First-principles data

Crystal	Space group	Method	Result
C$_{7}$H$_{8}$N$_{2}$OS	P2$_{1}$/c	r2SCAN+rVV10	field gradient Vzz (O) -13.7 ×10²¹ V/m²; field gradient's asymmetry (O) 0.28; quadrupole coupling size (O) 8.51 MHz; highest NQR line (O) 2.52 MHz; field gradient Vzz (S) 16.7 ×10²¹ V/m²; field gradient's asymmetry (S) 0.54
Tl3Y3HfTe8	R-3m	r2SCAN+rVV10	field gradient Vzz (Tl) -4.71 ×10²¹ V/m²; field gradient's asymmetry (Tl) 0.34; field gradient Vzz (Y) -1.07 ×10²¹ V/m²; field gradient's asymmetry (Y) 0.36; field gradient Vzz (Hf) -4.29 ×10²¹ V/m²; field gradient's asymmetry (Hf) 0.00
YPd5Ga2	I4/mmm	r2SCAN	field gradient Vzz (Y) -1.84 ×10²¹ V/m²; field gradient's asymmetry (Y) 0.00; field gradient Vzz (Ga) -3.42 ×10²¹ V/m²; field gradient's asymmetry (Ga) 0.00; quadrupole coupling size (Ga) 14.2 MHz; highest NQR line (Ga) 7.08 MHz
MnV5I12	C2/m	r2SCAN+U+rVV10	field gradient Vzz (Mn) 0.174 ×10²¹ V/m²; field gradient's asymmetry (Mn) 0.01; quadrupole coupling size (Mn) 1.39 MHz; highest NQR line (Mn) 0.417 MHz
YNi$_{5}$P$_{2}$	Immm	r2SCAN	field gradient Vzz (Y) 2.59 ×10²¹ V/m²; field gradient's asymmetry (Y) 0.58; field gradient Vzz (P) 2.18 ×10²¹ V/m²; field gradient's asymmetry (P) 0.47
MoRuZn	I4mm	r2SCAN	field gradient Vzz (Mo) 2.76 ×10²¹ V/m²; field gradient's asymmetry (Mo) 0.00; quadrupole coupling size (Mo) 1.47 MHz; highest NQR line (Mo) 0.441 MHz; field gradient Vzz (Ru) -5.03 ×10²¹ V/m²; field gradient's asymmetry (Ru) 0.00
PbMn$_{5}$Cl$_{12}$	C2/m	r2SCAN+U+rVV10	field gradient Vzz (Pb) 8.59 ×10²¹ V/m²; field gradient's asymmetry (Pb) 0.01
Y$_{6}$AlTe$_{5}$	C2/m	r2SCAN+rVV10	field gradient Vzz (Al) 0.12 ×10²¹ V/m²; field gradient's asymmetry (Al) 0.80; quadrupole coupling size (Al) 0.419 MHz; highest NQR line (Al) 0.115 MHz
HfNiCuAl	P6$_{3}$mc	r2SCAN	field gradient Vzz (Hf) -15.7 ×10²¹ V/m²; field gradient's asymmetry (Hf) 0.00; quadrupole coupling size (Hf) 1282 MHz; highest NQR line (Hf) 275 MHz; field gradient Vzz (Ni) 0.25 ×10²¹ V/m²; field gradient's asymmetry (Ni) 0.00
ScVRh$_{2}$Sb$_{2}$	Pmn2$_{1}$	r2SCAN	field gradient Vzz (Sc) 0.96 ×10²¹ V/m²; field gradient's asymmetry (Sc) 0.24; quadrupole coupling size (Sc) 5.11 MHz; highest NQR line (Sc) 1.09 MHz; field gradient Vzz (V) -1.20 ×10²¹ V/m²; field gradient's asymmetry (V) 0.14
Tl$_{3}$NbSe$_{3}$S	R3m	r2SCAN+rVV10	field gradient Vzz (Se) -4.80 ×10²¹ V/m²; field gradient's asymmetry (Se) 0.27; field gradient Vzz (S) -2.98 ×10²¹ V/m²; field gradient's asymmetry (S) 0.00; quadrupole coupling size (S) 5.00 MHz; highest NQR line (S) 2.50 MHz
Cs$_{2}$Cu$_{2}$CrS$_{4}$	P4$_{2}$/mcm	r2SCAN	field gradient Vzz (Cs) -6.61 ×10²¹ V/m²; field gradient's asymmetry (Cs) 0.20; quadrupole coupling size (Cs) 0.548 MHz; highest NQR line (Cs) 0.117 MHz; field gradient Vzz (Cu) 2.05 ×10²¹ V/m²; field gradient's asymmetry (Cu) 0.24
CeMg$_{2}$P$_{2}$	P$\bar{3}$m1	r2SCAN	field gradient Vzz (Mg) 0.05 ×10²¹ V/m²; field gradient's asymmetry (Mg) 0.24; quadrupole coupling size (Mg) 0.224 MHz; highest NQR line (Mg) 0.067 MHz; field gradient Vzz (P) -0.09 ×10²¹ V/m²; field gradient's asymmetry (P) 0.00
ZnMnTiS4	Imma	r2SCAN	field gradient Vzz (Zn) 1.21 ×10²¹ V/m²; field gradient's asymmetry (Zn) 0.09; quadrupole coupling size (Zn) 3.56 MHz; highest NQR line (Zn) 1.07 MHz; field gradient Vzz (Mn) 1.91 ×10²¹ V/m²; field gradient's asymmetry (Mn) 0.05
C$_{14}$H$_{20}$Cl$_{2}$N$_{4}$O$_{4}$	P$\bar{1}$	r2SCAN+rVV10	field gradient Vzz (Cl) 33.6 ×10²¹ V/m²; field gradient's asymmetry (Cl) 0.22; quadrupole coupling size (Cl) 66.4 MHz; highest NQR line (Cl) 33.5 MHz
La2Au4GaSn3	P-4m2	r2SCAN	field gradient Vzz (La) 4.19 ×10²¹ V/m²; field gradient's asymmetry (La) 0.36; quadrupole coupling size (La) 20.9 MHz; highest NQR line (La) 4.41 MHz; field gradient Vzz (Ga) -5.37 ×10²¹ V/m²; field gradient's asymmetry (Ga) 0.00
LaYAsSe	R3m	r2SCAN+rVV10	field gradient Vzz (As) 1.08 ×10²¹ V/m²; field gradient's asymmetry (As) 0.00; quadrupole coupling size (As) 8.13 MHz; highest NQR line (As) 4.07 MHz; field gradient Vzz (Se) -1.48 ×10²¹ V/m²; field gradient's asymmetry (Se) 0.00
Ti$_{2}$PdCu$_{2}$	P4/nmm	r2SCAN	field gradient Vzz (Pd) -6.77 ×10²¹ V/m²; field gradient's asymmetry (Pd) 0.00; quadrupole coupling size (Pd) 108 MHz; highest NQR line (Pd) 32.4 MHz
Cs2RbKV2O7	C2/m	r2SCAN	field gradient Vzz (V) 4.10 ×10²¹ V/m²; field gradient's asymmetry (V) 0.27; quadrupole coupling size (V) 5.15 MHz; highest NQR line (V) 1.10 MHz
Th$_{6}$TcIn$_{2}$	P$\bar{6}$2m	r2SCAN	field gradient Vzz (Tc) 8.12 ×10²¹ V/m²; field gradient's asymmetry (Tc) 0.00; quadrupole coupling size (Tc) 25.3 MHz; highest NQR line (Tc) 4.22 MHz; field gradient Vzz (In) 13.1 ×10²¹ V/m²; field gradient's asymmetry (In) 0.00
SrRuRhAs2	I-4m2	r2SCAN	field gradient Vzz (Sr) -3.40 ×10²¹ V/m²; field gradient's asymmetry (Sr) 0.00; quadrupole coupling size (Sr) 25.0 MHz; highest NQR line (Sr) 4.17 MHz; field gradient Vzz (Ru) 0.51 ×10²¹ V/m²; field gradient's asymmetry (Ru) 0.00
Ba$_{2}$(PO$_{4}$)Br	P2$_{1}$/c	r2SCAN	field gradient Vzz (P) -1.09 ×10²¹ V/m²; field gradient's asymmetry (P) 0.35; field gradient Vzz (Br) 3.32 ×10²¹ V/m²; field gradient's asymmetry (Br) 0.37; quadrupole coupling size (Br) 24.8 MHz; highest NQR line (Br) 12.7 MHz
NaPb2LaI8	P2/m	r2SCAN+rVV10	field gradient Vzz (Na) 0.198 ×10²¹ V/m²; field gradient's asymmetry (Na) 0.01; quadrupole coupling size (Na) 0.499 MHz; highest NQR line (Na) 0.250 MHz; field gradient Vzz (Pb) 6.98 ×10²¹ V/m²; field gradient's asymmetry (Pb) 0.36
RaMn$_{2}$As$_{2}$	I4/mmm	r2SCAN+rVV10	field gradient Vzz (As) -1.28 ×10²¹ V/m²; field gradient's asymmetry (As) 0.00; quadrupole coupling size (As) 9.66 MHz; highest NQR line (As) 4.83 MHz